{"compound": "LaHf2Ir2", "space_group": "No. 139", "system": "Pt at the Ir position (Pt_Ir), 25% Pt", "method": "r2SCAN", "density of states within about 0.4 eV of the Fermi level [states/eV per atom]": 0.740}
{"compound": "ZnSnSi2O7", "space_group": "No. 15", "system": "neutral antisite Zn on the Sn sublattice (Zn_Sn), 44-atom cell, from the pure elements", "method": "HSE06", "remark": "doubtful: it includes the strain energy of another functional's geometry", "formation energy [eV]": 5.83}